Simulation summary

VCo3Ga2 in Cmmm
functional: r²SCAN
magnetization M: 0.35 μB per atom

alpha-Sr2VO4, (001) plane strained biaxially by +3%
functional: r2SCAN+rVV10
magnetization M: 0.14 μB per atom

Cd5Mn3Se4Te4 in R3m, on the lattice of Cd5Zn3Se4Te4
functional: HSE06
magnetization M: 0.94 μB per atom

TiAg5 in P4/mmm, tetragonal, using the HfAg5 cell parameters
functional: PBEsol+SOC
magnetization M: 0.17 μB per atom

L12 Mn3Ge, under uniaxial strain of +2.4% in the [001] direction
functional: LDA
magnetization M: 1.75 μB per atom
measured: unstrained Mn3Ge (D0_22, I4/mmm): saturation moment per atom = 0.23 μB (298 K, composition Mn3.4Ge)

FeMn4 in I4/m, tetragonal, at p = 12 GPa
functional: GGA-PBEsol
magnetization M: 0.00 μB per atom

TaCoCu4 in F-43m, cubic, using the TaIrCu4 cell parameters
functional: r2SCAN+rVV10
remark: doubtful: the cells may be in different spin or electronic states, so their differences needn't come from the stated change
magnetization M: 0.12 μB per atom

GdPd2In in Fm-3m, cubic
functional: BEEF-vdW
magnetization M: 1.79 μB per atom